First-principles data

## CaCO3 (Pnma), +1.6% biaxial strain in the (001) plane
r2SCAN+D3(BJ) results
remark: doubtful
hole effective mass m_h* harmonically averaged over directions: 2.815 m_e

## Ge3Si11 (Imm2), at 6 GPa
GGA-PBEsol results
remark: doubtful: the gap is so narrow that the bands may be inverted
hole effective mass m_h* harmonically averaged over directions: 0.201 m_e

## Mg6S3Se2Te (Cm)
GGA-PBEsol results
remark: doubtful
hole effective mass m_h* harmonically averaged over directions: 0.695 m_e

## lithium yttrium niobium nitride Li4YNbN4 (P2/m)
r²SCAN results
hole effective mass m_h* harmonically averaged over directions: 0.531 m_e

## Al2Ga2GeO8 (C2/m), at 1.5 GPa
GGA-PBEsol results
hole effective mass m_h* harmonically averaged over directions: 2.901 m_e

## GeSiN2O (Cm)
r²SCAN results
hole effective mass m_h* harmonically averaged over directions: 1.774 m_e

## ordered Ga0.75Al0.25P0.25As0.75 (Cm), +1.6% biaxial strain in the (010) plane
PBEsol+D3 results
hole effective mass m_h* harmonically averaged over directions: 0.134 m_e

## titanium oxide TiO2 (P3221), -0.75% biaxial strain in the (0001) plane
GGA-PBEsol results
remark: doubtful
hole effective mass m_h* harmonically averaged over directions: 1.675 m_e
measured: unstrained TiO2 (anatase, I41/amd): hole mass = 0.8 m_e (298 K)

## AlB3N4 (Imm2), at 3 GPa
r2SCAN+D3(BJ) results
remark: doubtful
hole effective mass m_h* harmonically averaged over directions: 1.139 m_e

## HfPtS4 (P2/m), -0.8% biaxial strain in the (001) plane
LDA (VWN) results
remark: doubtful
hole effective mass m_h* harmonically averaged over directions: 0.564 m_e

## yttrium scandium indium nitride YScIn2N4 (Cm)
GGA-PBE results
remark: doubtful
hole effective mass m_h* harmonically averaged over directions: 0.583 m_e

## CuGaSiO4 (Cc), +0.5% biaxial strain in the (001) plane
r2SCAN+D4 results
remark: doubtful
hole effective mass m_h* harmonically averaged over directions: 5.781 m_e

## 10H-ZnS
GGA-PBEsol results
hole effective mass m_h* harmonically averaged over directions: 0.389 m_e
measured: ZnS (wurtzite, P63mc): hole mass = 0.6 m_e

## KLiO8I2 (R-3m)
GLLB-SC results
remark: doubtful
hole effective mass m_h* harmonically averaged over directions: 3.382 m_e

## ordered Hf0.4Zr0.6O2 (I4/mmm), +3.6% biaxial strain in the (001) plane
mBJ results
hole effective mass m_h* harmonically averaged over directions: 0.762 m_e

## B2NP (Amm2)
r2SCAN+D4 results
remark: doubtful
hole effective mass m_h* harmonically averaged over directions: 0.450 m_e

## ordered Hg0.5Zn0.5S (P63mc), at 4.5 GPa
GLLB-SC results
hole effective mass m_h* harmonically averaged over directions: 0.348 m_e

## HfGeO4 (I-4m2), on the lattice of HfTiO4
GGA-PBE results
remark: doubtful
hole effective mass m_h* harmonically averaged over directions: 3.711 m_e

## alpha-GaAsO4 (P3121), -1% biaxial strain in the (0001) plane
GGA-PBE results
remark: doubtful
hole effective mass m_h* harmonically averaged over directions: 3.617 m_e

## ordered ZnS0.75Se0.25 (P3m1), -2% biaxial strain in the (0001) plane
GGA-PBE results
hole effective mass m_h* harmonically averaged over directions: 0.388 m_e
ΔE vs. the undeformed cell: 7.917 meV atom⁻¹
average in-plane normal stress (+ tensile, − compressive): -2.902 GPa

## ordered In0.25Ga0.75Se0.75S0.25 (P3m1), at 2 GPa
PBE+D3(BJ) results
hole effective mass m_h* harmonically averaged over directions: 0.217 m_e

## PbTeO3 (P21/m)
GGA-PBEsol results
hole effective mass m_h* harmonically averaged over directions: 1.179 m_e

## Hf2N2Se (P-3m1), on the lattice of Hf2N2S
TPSS results
hole effective mass m_h* harmonically averaged over directions: 0.386 m_e

## magnesium silver sulfide Mg3Ag2S4 (P-43m)
PBE+D3(BJ) results
hole effective mass m_h* harmonically averaged over directions: 0.355 m_e
G_VRH: 11.66 GPa
Young's modulus (Voigt–Reuss–Hill average): 32.61 GPa
elastic constant C11: 71.46 GPa
elastic constant C12: 44.69 GPa

## ZnCdAl4Se8 (C2)
r²SCAN results
remark: doubtful
hole effective mass m_h* harmonically averaged over directions: 0.582 m_e

## GeSn2N4 (Pm)
GGA-PBE results
remark: doubtful
hole effective mass m_h* harmonically averaged over directions: 2.228 m_e

## lanthanum aluminum scandium oxide LaAlSc2O6 (P3m1)
GGA-PBEsol results
hole effective mass m_h* harmonically averaged over directions: 1.348 m_e

## Mg2PI (R3m)
vdW-DF-cx results
remark: doubtful
hole effective mass m_h* harmonically averaged over directions: 0.445 m_e

## YB3O6 (Ibam), -1.2% biaxial strain in the (100) plane
r2SCAN+SOC results
hole effective mass m_h* harmonically averaged over directions: 2.354 m_e
ΔE vs. the undeformed cell: 3.849 meV atom⁻¹
average in-plane normal stress (+ tensile, − compressive): -5.359 GPa

## HfSi3O8 (P3m1)
DFT-LDA results
hole effective mass m_h* harmonically averaged over directions: 1.579 m_e

## ordered PbS0.5Te0.5 (C2/m), +3% uniaxial strain along [001]
r²SCAN results
hole effective mass m_h* harmonically averaged over directions: 0.140 m_e

## Al3PAsSb (P3m1)
SCAN results
hole effective mass m_h* harmonically averaged over directions: 0.252 m_e